a polar o-phase (Pca21) Hf0.5Zr0.5O2 (001) film with 6 layers of metal ions and vacuum on both sides (polar axis c, Hf and Zr in alternate planes, at -3% biaxial strain, bare, faces named by its polarization as cut) was studied in r2SCAN+rVV10 (remark: not checked against measurements), where its σxx of the identically strained bulk (x ∥ 4.89 Å in-plane lattice vector, tensile > 0) equals -15.29 GPa, its σyy of the identically strained bulk (in-plane y ⊥ 4.89 Å lattice vector, tensile > 0) equals -16.80 GPa and its abs(σxy) of the bulk at equal strain (x ∥ 4.89 Å cell edge, xy = film plane) equals 0.21 GPa.